DFT results

r2SCAN+D3(BJ) run on GeSeTe (No. 156), atomically thin sheet, 3 ML (remark: doubtful) finished: electron work function = 5.31 eV
PBEsol run on Au₂SiTe₄, (101)-oriented film, thickness ≈ 10 Å, indices referred to the ordered cell finished: electron work function = 4.87 eV